First-principles data

crystal & space group & case & method & remark & conduction-band effective mass [m0] & expt. \\
\hline
inverse spinel MgGa$_2$O$_4$ & Imma & uniaxially strained by +2.25% along [001], zero transverse strain & DFT-PBEsol & doubtful: the differences between the cells may be largely numerical noise or rounding & 0.25 & - \\
ZnSiS3 & Cc & -1.5% uniaxial strain along [001] & DFT-PBE & - & 0.50 & - \\
monoclinic W$_2$Mo$_2$S$_7$Se & Cm & (100) biaxial strain, ε = +1.2% & GFN1-xTB (tight binding) & - & 0.82 & - \\
monoclinic AgH$_4$GaO$_4$ & P2/m & - & DFT-PBE & - & 0.36 & - \\
trigonal ordered Sn$_{0.5}$Si$_{0.5}$C & P3m1 & keeping the PbSiC$_2$ lattice & DFT-PBE & - & 0.33 & - \\
monoclinic Ag$_3$Cu$_5$O$_4$ & Cm & - & DFT-PBEsol & doubtful: the k-points may have missed a band edge, or a crossing of bands & 0.99 & - \\
monoclinic RbKH$_4$N$_2$ & Pm & +1.5% strain applied along the [100] axis & DFT-PBEsol & - & 0.40 & - \\
tetragonal Sn$_2$InTaO$_6$ & P4/mmm & - & DFT-PBE & - & 0.26 & - \\
orthorhombic La$_3$TaO$_7$ & C222$_1$ & keeping the Y$_3$TaO$_7$ lattice & DFT-PBEsol & doubtful & 1.42 & - \\
cubic Ba$_7$CaSn$_8$O$_{24}$ & Pm-3m & - & DFT-PBEsol & - & 0.13 & - \\
cubic KBH$_4$ & F-43m & -1% strain applied along the [110] axis & DFT-r2SCAN & doubtful & 0.65 & - \\
rock-salt ZnO & Fm-3m & +1.6% biaxial strain in the (001) plane, other dimensions held & WC & - & 0.17 & unstrained ZnO (P63mc): electron mass 0.27 m_e (mean value) \\
tetragonal ordered Rb$_{0.6}$Na$_{0.4}$Br & I4/mmm & - & RPBE & - & 0.42 & - \\
Al₂GaInP₄ & R3m & -1.5% axial strain in the [0001] direction & DFT (LDA) & doubtful & 0.16 & - \\
cubic K$_2$ScBO$_4$ & F-43m & - & r²SCAN+SOC & - & 0.47 & - \\
SnSi7C8 & P3m1 & +2.4% biaxial strain in the (0001) plane, other dimensions held & DFT-PBEsol & - & 0.37 & - \\